First-principles data

## monoclinic Ni3RbAs2 (C2/m)
r²SCAN results
theoretical density: 6.13 g/cm³
energy relative to competing phases: 30 meV atom⁻¹
atomisation energy per atom: 3.75 eV/atom
density of states at the Fermi level: 0.60 per eV per atom

## Ni3O4 (Fd-3m)
r²SCAN results
theoretical density: 5.98 g/cm³
energy relative to competing phases: -19 meV atom⁻¹
atomisation energy per atom: 4.74 eV/atom
density of states at the Fermi level: 0.45 per eV per atom

## B1 ZnO
r2SCAN+rVV10 results
theoretical density: 7.02 g/cm³
energy relative to competing phases: 76 meV atom⁻¹
atomisation energy per atom: 3.86 eV/atom
experiment: density = 6.91 g/cm³ (rock salt); ZnO (P63mc): cohesive energy = 174 kcal/mol, or 3.77 eV per atom (four-coordinate structure)

## monoclinic Nb2Ca2O7 (P21/c)
r²SCAN results
theoretical density: 3.57 g/cm³
energy relative to competing phases: 114 meV atom⁻¹
atomisation energy per atom: 6.44 eV/atom
experiment: Nb2Ca2O7 (P21): density = 4.39 g/cm³